| Compound | Space group | Functional | Result |
|---|---|---|---|
| Tl₂UO₂S₂ | No. 12 | r2SCAN+rVV10 | formation energy -1.72 eV per atom |
| Li6FeBr6Cl2 | I4/mmm | r2SCAN+U | calculated band gap 3.23 eV |